DFT results

| Crystal | Method | Remark | Result |
|---|---|---|---|
| N-terminated diamond (110)/Ni2In3 interface | r²SCAN with HSE06 band edges | this method failed its lab check | electron barrier height 2.25 eV; hole barrier height 3.05 eV |
| cobalt(II) fluoride (100) [P4_2/mnm]/tellurium dioxide (100) [P4_12_12] | r²SCAN+rVV10 | - | work of separation 0.31 J/m^2; minimum distance across the interface d_min 2.11 Å; interface dipole barrier 1.23 eV |
| tungsten ditelluride (001) [Pmn2_1]/Nb4AlC3 (0001) [P6_3/mmc] | r²SCAN+rVV10 | - | work of separation 1.79 J/m^2; minimum distance across the interface d_min 2.71 Å; work function difference (WTe2 minus Nb4AlC3) 0.12 eV |
| sodium hydride (100) [Fm-3m]/cadmium selenide (110) [F-43m] heterointerface | r²SCAN+rVV10 with HSE06 band edges | - | valence band offset (NaH relative to CdSe) -0.97 eV; conduction band offset (NaH relative to CdSe) 2.54 eV |
| TiAlN2 (001) [P4/mmm] [rock salt (100)]/Ca2PI (10-14) [R-3m] | r²SCAN+rVV10 | this method failed a lab check: work of separation | work of separation 0.89 J/m^2 |
| titanium nitride (100)/1L-Sb2Te3 | r²SCAN+rVV10 | - | unrelaxed work of separation W_sep 0.705 J/m^2; interlayer spacing at the contact 3.065 Å; work function Φ of the contact 2.823 eV; vacuum level shift on adding the 2D layer 1.233 eV |
| film of crystalline ScTaN2 on hafnium oxide, with 4.5 O/nm² at the interface | r²SCAN with HSE06 band edges | a learned potential made the glass; doubtful | hole barrier height 3.652 eV |
| interface of Sr0.5Ba0.5TiO3 with lanthanum scandate, coherently strained to (001)-oriented Sr0.5Ba0.5TiO3 | a dielectric-dependent hybrid with spin–orbit coupling | this method failed a lab check: barrier for electrons | conduction band offset (LaScO3 relative to Sr0.5Ba0.5TiO3) 2.706 eV |